Calculations on wurtzite Zn<sub>0.67</sub>Mg<sub>0.33</sub>O:La with 4.17% cation-site substitution and 2.08% of cation sites vacant for charge compensation (no applied stress, one SQS realization with cell contents Zn<sub>29</sub>Mg<sub>16</sub>La<sub>2</sub>O<sub>48</sub>) with DFT (PBEsol) (remark: the same calculation in r2SCAN+rVV10 missed its lab check) yield a high-frequency dielectric constant perpendicular to the c axis of 4.06 and an ε<sub>∞</sub>,∥ of 4.15.